HSE06-D3(BJ)//r²SCAN+rVV10 with a CCSD(T) cluster correction run on amorphous SiO2 with 2.1 OSiMe3 and 2.1 OH per nm², etch step (*O)3Si(OSi(CH3)3) + HCl(g) → (*O)3SiCl + Si(CH3)3(OH)(g) (HCl replacing OSi(CH3)3), at the Si that starts bonded to O at 1.59, O at 1.61, O at 1.65 and O at 1.65 Å, whose 1.59 Å bond breaks, 1.45 nm² cell (remark: r2SCAN+rVV10 missed its lab check on barriers; a higher saddle may lie on the way; one patch of a glass that a learned potential made; one site of one small amorphous model; the saddle covers only a later part of the step) finished: activation barrier (from the adsorbed state) = 1.58 eV, transition-state energy (relative to the separated reactants) = 1.19 eV
HSE06-D3(BJ)//r²SCAN+rVV10 with a CCSD(T) cluster correction run on H-terminated Si(110) (one H per surface Si atom), etch step (*Si)(*SiH)2Si• + CH3F(g) → (*Si)(*SiH)2SiF + CH3(g) (the dangling bond taking F from CH3F), simulation cell of 1.25 nm² (remark: this method missed its lab check on barriers; semilocal DFT tends to lower or remove radicals' barriers) finished: activation barrier (from the adsorbed state) = 1.13 eV, transition-state energy (relative to the separated reactants) = 0.99 eV, reverse barrier (from the adsorbed products) = 2.09 eV, overall barrier (largest rise from any state to a later one, desorption included) = 1.13 eV
RPBE//r²SCAN+rVV10 run on non-crystalline Al2O3 with 7.2 F atoms per square nanometre, ligand transfer F* + B(CH3)3 → CH3* + BF(CH3)2, which hands CH3 to a top Al atom (originally bonded to 2 O and 2 F), surface area of 1.11 nm² per cell (remark: r2SCAN+rVV10 missed its lab check on barriers; one patch of a glass that a learned potential made; the surface is metastable, as it has a lower form) finished: activation barrier (from the adsorbed state) = 0.62 eV, transition-state energy (relative to the separated reactants) = 0.92 eV, reverse barrier (from the adsorbed products) = 0.25 eV
rev-vdW-DF2//r²SCAN+rVV10 run on hydroxylated anatase TiO2(001) with 4.7 terminal OH/nm², reaction O-H* + TiF4 → O-TiF3* + HF (first ligand exchange), A = 1.28 nm² per surface cell (remark: r2SCAN+rVV10 missed its lab check on barriers; the saddle covers only part of the step) finished: activation barrier (from the adsorbed state) = 0.37 eV, transition-state energy (relative to the separated reactants) = -0.38 eV, reverse barrier (from the adsorbed products) = 0.09 eV, overall barrier (largest rise from any state to a later one, desorption included) = 0.67 eV
ωB97M-V//r²SCAN+rVV10 with a CCSD(T) cluster correction run on β-Si3N4 (10-10) surface with NH2 and NH densities of 4.5 and 4.5 nm⁻², respectively, reaction NH2* + H2S → SH* + NH3 (surface group's replacement), A = 1.32 nm² per surface cell (remark: not checked against measurements) finished: activation barrier (largest rise from a minimum to a saddle) = 0.99 eV
RPBE//r²SCAN+rVV10 run on dimer-reconstructed Ge(100)-(2×1) surface with each dimer atom capped by one H, etch step (*Ge)GeBr3 + Br(g) → *Ge• + GeBr4(g) (Br• breaking the last Ge-Ge back bond; once the site has reacted with 2 HBr), surface area of 1.28 nm² per cell (remark: r2SCAN+rVV10 missed its lab check on barriers; a barrierless path may exist; its electronic state is in doubt; semilocal DFT tends to lower or remove radicals' barriers) finished: activation barrier (from the start of the path) = 0.14 eV, reverse barrier (from the adsorbed products) = 1.50 eV
HSE06-D3(BJ)//r²SCAN+rVV10 run on otherwise clean GaSb(110), reaction PH2* → PH* + H* (decomposition of an adsorbed fragment; the group's H moves to a surface Sb atom that is three or more bonds from its site, and its P atom bonds to a surface Ga atom that is two bonds from its site) at two bonded surface atoms (Ga-PH2 and Sb-H), 1.58 nm² cell (remark: r2SCAN+rVV10 missed its lab check on barriers; the surface rearranged as it relaxed) finished: activation barrier = 1.81 eV, reverse barrier = 0.18 eV
rev-vdW-DF2//r²SCAN+rVV10 run on clean (110)-oriented InP surface, reaction Si2H6(g) → SiH3* + SiH3* (dissociative adsorption; SiH3 goes to the In atom and SiH3 to the P atom) at two top atoms that face each other across a trough (bare In and bare P), in-plane supercell area of 1.47 nm² (remark: r2SCAN+rVV10 missed its lab check on barriers) finished: activation barrier (from the adsorbed state) = 0.83 eV, transition-state energy (relative to the separated reactants) = 0.25 eV, reverse barrier = 0.84 eV, overall barrier (largest rise from any state to a later one) = 0.83 eV
rev-vdW-DF2//r²SCAN+rVV10 run on Co(0001) with 1.2 F per nm² on its terrace, etch step *Co + *F → CoF(g) (the Co is an adatom, and takes F from the terrace), 0.84 nm² cell (remark: not checked against measurements) finished: activation barrier = 0.34 eV, reverse barrier (from the adsorbed products) = 0.33 eV
HSE06-D3(BJ)//r²SCAN+rVV10 run on H-covered InN(0001) surface, reaction Al(CH3)3(g) + H* → Al(CH3)2* + CH4(g) (exchange with a surface group; the molecule's C atom bonds to the surface group's H atom, and the rest of the molecule stays on the surface) at a surface In atom, H coverage of 3/4 monolayer, surface supercell of 1.30 nm² (remark: not checked against measurements; a carrier lies partly on the slab's underside; the barrier may be largely the molecule's release from another site) finished: activation barrier (from the adsorbed state) = 1.26 eV, transition-state energy (relative to the separated reactants) = -0.07 eV
r²SCAN+rVV10 run on LiF(100) surface, ligand transfer F* + SiI(CH3)3 → I* + SiF(CH3)3, which hands I to a top Li atom (originally bonded to 5 F), surface area of 1.18 nm² per cell (remark: this method missed its lab check on barriers) finished: activation barrier (from the adsorbed state) = 1.33 eV, transition-state energy (relative to the separated reactants) = 0.97 eV, reverse barrier (from the adsorbed products) = 0.89 eV
r²SCAN+rVV10 run on H-covered GaN(0001) surface, reaction SiH2Cl2(g) + H* → SiH2Cl* + HCl(g) (exchange with a surface group; the molecule's Cl atom bonds to the surface group's H atom, and the rest of the molecule stays on the surface) at a surface Ga atom, H coverage of 3/4 monolayer, surface supercell of 1.05 nm² (remark: not checked against measurements) finished: activation barrier (from an intermediate) = 1.06 eV, transition-state energy (relative to the separated reactants) = 0.17 eV, reverse barrier (from an intermediate) = 0.63 eV, overall barrier (largest rise from any state to a later one, desorption included) = 1.63 eV